Simulation summary

formula	system	functional	remark	result
2-atom Nb cluster on CH3-terminated Si(111), with one CH3 per top-layer Si atom	lowest-energy structure found, unreacted with the surface	r2SCAN+rVV10	this method missed its lab check; an atom lies within the surface; includes the cost of raising sunken adatoms to the surface; rests on an intact structure that is metastable against reacting with the surface	Eb = [n E_adatom/slab − E_cluster/slab − (n − 1) E_slab]/n -0.71 eV; detachment energy of one atom to an isolated adatom -1.42 eV
Nb_6 on hydroxylated m-HfO2(-111) (2.3 terminal and 2.3 bridging OH groups per nm²)	lowest-energy structure found, unreacted with the surface	r2SCAN+rVV10	this method missed its lab check; rests on an intact structure that is metastable against reacting with the surface; the program warned about an electronic state	Eb = [n E_adatom/slab − E_cluster/slab − (n − 1) E_slab]/n 1.87 eV; detachment energy of one atom to an isolated adatom 2.21 eV; energy per atom above the bulk-metal reference 2.10 eV; energy released per atom on forming the adsorbed cluster from free gas-phase atoms (positive if exothermic) 4.66 eV; fragmentation energy into adsorbed clusters of 4 and 2 atoms 2.74 eV; fragmentation energy into adsorbed clusters of 3 and 3 atoms 3.63 eV